{"formula": "wolframite-type scandium tantalate", "xc": "r2SCAN+rVV10", "shear modulus μ [GPa]": 79, "elastic modulus [GPa]": 209}
{"formula": "KNb3O8", "sg": "P21/m", "case": "start: r²SCAN", "xc": "G0W0 from r2SCAN", "lowest direct QP gap from one-shot GW starting from r2SCAN [eV]": 5.55, "offset of the smallest direct gap above the band gap in G0W0 starting from r2SCAN [eV]": 0.08}